layered hexagonal (held flat) AlN with In on 8.33% of the cation sites, stress-free, one quasi-random Al44In4N48 cell
functional: r2SCAN
remark: the same calculation in HSE06 missed its lab check
calculated band-gap energy (counting any defect levels): 3.30 eV

monoclinic HfO2 in P21/c, interstitial W, charge -1, spin 1/2, about C1 symmetry, nucleus: O with 3 Hf at 2.10 to 2.17 Å and 1 W at 2.17 Å, 2.17 Å from the atom with the most spin
functional: PBEsol on HSE06 geometries
¹⁷O A_iso: -2.08 MHz
axial component of the ¹⁷O hyperfine tensor, (A∥ − A_iso)/2: -2.64 MHz
¹⁷O quadrupole coupling constant: -2.25 MHz
Voronoi spin population of the atom: 0.021 electrons

amorphous Al2O3 with 7.2 OH/nm², tricarbonyl(cycloheptatriene)molybdenum adsorbed on a full inhibitor layer of bis(dimethylamino)dimethylsilane (bound by SiMe2(NMe2)2 + H* → SiC4H12N* + C2H7N; 1.8 per nm²), 1.11 nm² surface unit cell
functional: transition-state theory on rev-vdW-DF2//r²SCAN+rVV10
remark: not checked against measurements; one patch of a glass that a learned potential made; the slab has a lower form; with estimated vibrations
150 °C rate constant for desorption as the intact molecule, as log10(k/s⁻¹): 12.1

oxygen vacancy near the a-SiO2/a-InGaZnO4 interface, 0.1 Å into the amorphous SiO2 from interface 2, total charge +1, reaction: H in the O vacancy → the vacancy + H on a nearby anion
functional: HSE06
remark: one path at one site in one model; may include a change elsewhere in the stack; not checked against measurements
activation energy of the forward reaction: 1.81 eV
backward barrier: 1.34 eV
ΔE = E_final − E_initial: 0.48 eV

amorphous InGaZnO4 (cooled at 3 K/ps), Zn atom (neighbours O at 1.93, 1.99, 2.02 and 2.03 Å; nearest metal Zn at 3.03 Å; 2.16 Å from the defect) at an O vacancy (charge +2; the missing O was bonded to 2 Ga and 2 Zn; nearest metals Ga at 2.1 Å, Zn at 2.2 Å, Zn at 2.3 Å, Ga at 2.3 Å and In at 3.4 Å)
functional: r²SCAN ΔSCF
remark: not checked against measurements; a learned potential made the glass; without the cell's charged background, about 0.2 eV higher per unit of positive charge
Zn 2p XPS binding energy shift vs. the mean over Zn atoms in the defect-free film: 0.27 eV

gaseous Mo(allyl)2⁺, quartet, cation of: bis(allyl)molybdenum
functional: ωB97M-V//ωB97X-D3(BJ)
electronic energy of the S = 1/2 state relative to the S = 3/2 state: 0.19 eV

surface-bound N2 on silicon-terminated tetragonal MoSi2(112)
functional: r²SCAN+rVV10//rev-vdW-DF2
remark: the same calculation in rev-vdW-DF2 missed its lab check
adsorption energy E_ads (negative = bound): -0.12 eV
E_f (vs. NH3(g), H2(g)): 1.86 eV

the aqueous conversion of [Co(NH3)4(H2O)2]²⁺ (octahedral, quartet) to [Co(NH3)4]²⁺ (tetrahedral, quartet), balanced by liquid water
functional: r²SCAN-D4/SMD//B3LYP-D4 with no outer waters
remark: not checked against measurements
standard Gibbs free energy change at 25 °C: -5.7 kJ mol⁻¹

titanium disilicide in No. 70, Si lattice sites left vacant at random, 4% of Si sites, equivalent to 2.9 per 100 total lattice sites
functional: PBEsol
density: 4.09 g/cm³
volume change relative to the perfect crystal with the same number of lattice sites (uncertainty at least 0.5 percentage points): -0.1 %

isolated Ne⁰–Ti⁰ atom pair, lowest-lying state found, unrestricted orbitals
functional: scalar-relativistic r²SCAN
number of spin-up minus spin-down electrons with the atoms 1.1 Å apart: 2
number of spin-up minus spin-down electrons with the atoms 1.2 Å apart: 2
number of spin-up minus spin-down electrons with the atoms 1.3 Å apart: 2
number of spin-up minus spin-down electrons with the atoms 1.4 Å apart: 2
number of spin-up minus spin-down electrons with the atoms 1.5 Å apart: 2
number of spin-up minus spin-down electrons with the atoms 1.8 Å apart: 4

amorphous TiO2 with 4.1 OH/nm², reaction butanal → C4H7O* + H* (as an enolate), 1.46 nm² surface unit cell
functional: rev-vdW-DF2//r²SCAN+rVV10
remark: r2SCAN+rVV10 missed its lab check on barriers; one patch of a glass that a learned potential made
activation barrier from the adsorbed state: 0.99 eV
apparent activation energy relative to the separated reactants: -0.04 eV

fluorinated wurtzite ZnO(0001), with 5.6 bridging F per nm², etch step *ZnF2 + *O + HF(g) + H2O(g) → *ZnF2-F + *O-H + H2O(g) (HF splitting its H-F bond over ZnF2 and O, with H2O as the proton's relay), surface unit cell of 1.08 nm²
functional: rev-vdW-DF2//r²SCAN+rVV10
remark: not checked against measurements; a higher saddle may lie on the way; other bonds change too; the barrier may be largely the molecule's release from another site; the polar slab has an unscreened field; the product isn't quite the equation's
reverse reaction barrier with the products still adsorbed: 0.93 eV

HBr on CH3-passivated amorphous SiO2 with 4.1 Si-bound CH3 groups per square nanometre, molecularly adsorbed at 0.69 per nm²
functional: ωB97M-V//r²SCAN+rVV10
remark: not checked against measurements; one small patch, and a learned potential made the glass
adsorption energy (negative if bound): -0.36 eV

isolated Ge⁰–Tl⁰ atom pair, lowest-lying state found, unrestricted orbitals
functional: scalar-relativistic CCSD(T)
remark: unlike r2SCAN's
number of spin-up minus spin-down electrons with the atoms 2 Å apart: 1

the gas-phase reaction AsMe3 + NH3 → AsMe2(NH2) + CH4
functional: PBE0-D3(BJ)
remark: not checked against measurements
298 K reaction enthalpy: -5.4 kJ mol⁻¹
entropy change of the reaction at 298 K and 1 bar: 5 J/(mol K)

clean Cu(111) surface, B atom (bonded to 3 H, and to 3 Cu of the surface) of intact adsorbed BH3, coverage = 1.14/nm2
functional: PBEsol ΔSCF on r²SCAN+rVV10 geometries
remark: not checked against measurements
B 1s binding energy shift relative to B bonded to 3 H in gas-phase BH3, with the work function of the adsorbate-free surface added: -5.16 eV

unpassivated silicon (100) in the p(2×2) tilted-dimer structure, Cl atom (in CH3Cl2Si; bonded to Si; one of 2 alike) of reacted SiMeCl3 (split into CH3Cl2Si (on Si) and Cl (on Si)), coverage = 0.85/nm2
functional: HSE06 ΔSCF on r²SCAN+rVV10 geometries
remark: its lab check passed, but had no case like this; other products may be lower
BE(Cl 2p3/2) relative to E_vac of the surface prior to adsorption (single-line experimental calibration): 204.67 eV

reaction Ru(EtCp)(dmpd)* → Ru(cyclo[C(CHCH3)CHCHCHCH])(dmpd)* + H* on Ru(0001) precovered with 3.8 NH per nm², 1.59 nm² cell, dmpd: 2,4-dimethylpentadienyl
functional: RPBE//rev-vdW-DF2
remark: the reactant is unbound in this method, so this means little
activation energy from the adsorbed reactant: 0.91 eV

Co(CO)(NO)(PH3)(g) dissociating to Co(NO)(PH3)(g) and CO(g)
functional: ωB97M-V//ωB97X-D3(BJ)
remark: not checked against measurements; unsure, as CCSD(T) disagrees; spin-contaminated
bond strength (BDE, 0 K): 1.33 eV

adsorbate-free (111) surface of CoSi2 with Si/Co/Si as its top three atomic layers, Cl atom (in Cl3Mo; bonded to Mo, and to Si of the surface; one of 3 alike) of reacted MoCl5 (split into Cl3Mo (on Co and Si), Cl (on Co and Si) and Cl (on Si)), coverage = 0.91/nm2
functional: r²SCAN ΔSCF on r²SCAN+rVV10 geometries
remark: not checked against measurements; other products may be lower
Cl 2p3/2 BE shift (after adding the work function of the surface without adsorbates, reference: Cl attached to H in HCl vapor): -3.56 eV
initial-state contribution to the chlorine 2p3/2 chemical shift from chlorine bonded to hydrogen in HCl vapour, corrected by adding the adsorbate-free substrate's work function: 0.54 eV
screening term in ΔE_B(Cl 2p3/2) relative to H-bound Cl in HCl(g), with the adsorbate-free work function φ added to the Fermi-referenced E_B: -4.10 eV

SiH2I2 adsorbed on CoSi(100) exposing both Co and Si atoms
functional: rev-vdW-DF2
remark: an adsorbate has partly split; some starts fell apart, so it may be short-lived
shortest interfacial I–Co bond, adsorbate I to surface Co: 2.60 Å
shortest interfacial Si–Co bond, adsorbate Si to surface Co: 2.16 Å
minimum Si-Si bond length between adsorbate and surface: 2.64 Å
shortest interfacial H–Co bond, adsorbate H to surface Co: 1.52 Å
shortest interfacial I–Si bond, adsorbate I to surface Si: 3.00 Å
maximum I-Si bond length within the adsorbate: 3.06 Å

P at a Σ = 5 (001) twist boundary in bcc Mo, substituted for the most compressed Mo atom, one solute atom per 0.99 nm² of grain boundary
functional: r2SCAN
remark: this method missed its lab check
E_seg vs. substitutional solute in bulk Mo (E_seg < 0: segregation favored): -1.16 eV

regular Ga-O bond near the interface of Al2O3 on Ga-terminated GaAs(001), 0.6 Å into the amorphous Al2O3 from interface 1, the upper cation-terminated (001) face of GaAs against Al2O3, total charge 0, reaction: Ga-O + H2 → Ga-H + H-O
functional: r²SCAN + harmonic transition-state theory
remark: one path at one site in one model; only H's modes are counted; no tunnelling; not checked against measurements
ratio of forward rate constants for H and D, k_f(H)/k_f(D), at 125 °C: 1.7
ratio of forward rate constants for H and D, k_f(H)/k_f(D), at 400 °C: 1.8
kinetic isotope effect on the reverse rate constant, k_H/k_D, at 125 °C: 2.6
kinetic isotope effect on the reverse rate constant, k_H/k_D, at 400 °C: 1.9

the reaction CNH2* → CNH* + H* on Al-terminated Al3Ti(110)
functional: optB88-vdW//rev-vdW-DF2
remark: not checked against measurements
reaction energy E_rxn, non-interacting separate adsorbates: 0.12 eV

Sb-doped monoclinic Hf0.5Zr0.5O2 (P21/c) with Sb on 6.25% of cation sites and charge-compensating vacancies on 1.56% of O sites, relaxed lattice parameters and positions (zero stress), one Hf15Zr15Sb2O63 SQS, no configurational averaging
functional: LDA
remark: not checked against measurements
calculated band-gap energy (counting any defect levels): 1.94 eV

decomposition of chemisorbed or physisorbed CH3N(CH3)CH2C(CH3)O to surface-bound CH3CCH2N(CH3)CH3 and O on Al/Ni-terminated NiAl(110)
functional: RPBE//rev-vdW-DF2
remark: not checked against measurements
reaction energy E_rxn, non-interacting separate adsorbates: -0.17 eV

gas-phase negative ion formation via e⁻ + Ge(O)H2 → Ge(O)H + H⁻
functional: CCSD(T)//ωB97X-D3(BJ)
remark: not checked against measurements
0 K thermochemical threshold energy: 2.26 eV

clean TiN(100) surface, reaction RuCp2 → C10H9Ru* + H* (by C-H scission, with the H going to the surface's N; RuCp2 = bis(cyclopentadienyl)ruthenium) at a full inhibitor layer of bis(dimethylamino)dimethylsilane (bound by SiMe2(NMe2)2 → SiC4H12N* + C2H6N*; 1.1 per nm²), 1.78 nm² surface unit cell
functional: rev-vdW-DF2//r²SCAN+rVV10
remark: not checked against measurements; its electronic state is in doubt
activation barrier from the adsorbed state: 1.64 eV

non-crystalline In–Ga–Zn oxide with [In]:[Ga]:[Zn] = 4:2:3, O atom (bonded to 1 In, 1 Ga and 2 Zn at 1.96 to 2.17 Å), melt-quench model no. 2, without defects
functional: r²SCAN with semicore states
remark: such values missed their lab check; a learned potential made the glass
¹⁷O C_Q: 2.27 MHz

Cl loss from CoCl2(C2H4)⁺ to give CoCl(C2H4)⁺ in the gas phase
functional: ωB97M-V//ωB97X-D3(BJ)
remark: not checked against measurements; a ground state's spin is unsure
energy of dissociation at 0 K: 1.67 eV

O_3≡Si• defect near the interface of SiO2 on the polar faces of 4H-SiC, 4.6 Å into a-SiO2 from interface 1, SiO2/4H-SiC(0001) (Si face)
functional: TASK
remark: one site in one model; one charge is only metastable; the same calculation in HSE06 missed its lab check
defect level (0/-1) above E_V of 4H-SiC: 3.08 eV

the aqueous oxidation of the Si-H bond of Si-H on the dimer of a nine-atom cage cut from Si(100) and capped with H (a cluster model of silicon) by HO2⁻, 3 further explicit waters, etchant at 1 mol/L, multistep oxidation
functional: ωB97M-V/SMD//B3LYP-D4
remark: this method missed its lab check; probably too high, as this functional overestimates saddles with a long O-O bond
electronic energy of the second transition state relative to the separated reactants (H-O forms, Si-H breaks, O-O breaks and H transfer): 36.1 kJ/mol